HSE06 on r2SCAN geometries predicts that an O atom (bonded to 2 In and 1 Ga; 2.86 Å from the defect) at an O vacancy holding one H (charge +1; as H on metal; the missing O was bonded to 2 Ga and 1 Zn; nearest metals Ga at 1.8 Å, Zn at 2.0 Å, Ga at 2.8 Å, In at 2.9 Å and In at 3.4 Å) in glassy InGaZnO4 (remark: such values missed their lab check; a learned potential made the glass; includes a lasting rearrangement of the glass) has a quadrupole coupling C_Q of ¹⁷O of 5.46 MHz.